At the r²SCAN+rVV10//rev-vdW-DF2 level, CH3CH2O on Mo(110) with preadsorbed ethylbenzene (1.7 molecules/nm²) (1.75 nm² cell, PhEt: ethylbenzene) (remark: the same calculation in rev-vdW-DF2 missed its lab check on clean surfaces; the search may have missed a lower arrangement of the layer) shows an E_form (ref. CH4(g), H2O(g), H2(g)) of 0.11 eV.